| Compound | Space group | Theory | Largest long-lived d-shell local moment in the paramagnetic state [Bohr magnetons] | Largest instantaneous d-shell magnetic moment [Bohr magnetons] | Quasi-particle mass in units of the bare band mass |
|---|---|---|---|---|---|
| La3Ni2S6 | I4/mmm | PBEsol+DMFT | 0.482 | 1.058 | 2.529 |